Calculated properties

- Ti3Sn (Pmmn), [001] axis strained uniaxially by +1%: PBEsol calculated band-gap energy 0.00 eV